DFT results

compound  symmetry  system  theory  remark  result
amorphous In-Ga-Zn oxide (In:Ga:Zn = 1:2:1)  -  Ga atom (bonded to 5 O at 1.83 to 2.14 Å), defect-free, quenched sample 3  HSE06 on r²SCAN geometries  such values missed their lab check; a learned potential made the glass  ⁷¹Ga C_Q -26.3 MHz
the product complex of the gas-phase silylation CoCp2 + SiH4 → Co(SiH3)Cp + CpH  -  doublet  ωB97X-D3(BJ)  -  r(Co–C) of the scissile bond 1.99 Å; MBO of the Co–C bond that breaks in the reaction 1.27; r(H–Si) of the scissile bond 2.64 Å; MBO of the H–Si bond that breaks in the reaction 0.00; Co–Si distance (bond formed in the reaction) 2.25 Å; Mayer bond order of the new Co–Si bond made by the reaction 0.82
hydroxylated wurtzite ZnO(0001) (5.6 bridging OH/nm²)  -  band of the skeletal bend at Mo bonded to Cl and four O (mixed with the Zn-O stretch of OH bonded to Mo and Zn; the lower in wavenumber of 2 such; one mode per cell) at the reacting site after the step O-H* + MoO2Cl2 → O-MoO2Cl* + HCl, 1.1 nm² supercell  rev-vdW-DF2  not checked against measurements; the slab has an unscreened polarization field; the product may have lower forms  IR intensity per cell from the dynamic dipole normal to the surface 4.1 km/mol
h-BN  P63/mmc  S on N's site  r²SCAN+rVV10 with HSE06 band edges  this method missed its lab check  highest stable charge state 1 e; lower end of the stable charge-state range -1 e
pyrrole adsorbed on hydroxylated anatase TiO2(001), with 4.7 terminal OH per nm²  -  coverage 0.78 per nm², intact  r²SCAN+rVV10  the real surface's reconstruction is left out  shortest C-Ti bond length between adsorbate and surface 2.78 Å; length of the shortest N-H···O H-bond, measured from the adsorbate H atom to the acceptor 2.04 Å; largest change in carbon-carbon bond length on adsorption 0.014 Å; largest change in N-H bond length on adsorption 0.011 Å
gas-phase ion-pair dissociation e⁻ + RuFCl → RuCl⁺ + F⁻ + e⁻  -  -  r²SCAN-D4//ωB97X-D3(BJ)  not checked against measurements  thermodynamic threshold energy at 0 K 9.89 eV
C vacancy near the interface of SiO2 on 4H-SiC(11-20)  -  0.8 Å into the 4H-SiC from interface 2, at a site bonded to 1 O + 3 Si, Fermi level at the VBM of 4H-SiC, against graphite  r2SCAN  one site in one model; the defect moves or rebonds away from this site; not checked against measurements  ΔEf, charge state +2 -3.54 eV; ΔEf, charge state +1 -1.71 eV
Ta(CH2) adsorbed on Al-terminated Al3Ta(110)  -  -  optB88-vdW//rev-vdW-DF2  the same calculation in rev-vdW-DF2 missed its lab check  formation energy, ΔE_form, using solid Ta, CH4 gas and H2 gas as references 2.30 eV